Q: What does DFT (LDA) give for a bilayer of WSiGeN4 (N-Si-N-W-N-Ge-N from the bottom) on MoSi2N4 midway between AbBcBbA BaAcAaB and AbBcBbA CbBaBbC stacking (stacking order: bottom → top, anions: uppercase, in-plane lattices: strained to match) (remark: not checked against measurements)?
A: The energy of this stacking minus that of AbBcBbA BaAcAaB stacking is 36.11 meV per unit cell, the interlayer spacing d (between the facing atomic planes) is 3.112 angstrom and the dipole potential step (upper vacuum relative to lower vacuum) is -542.3 mV.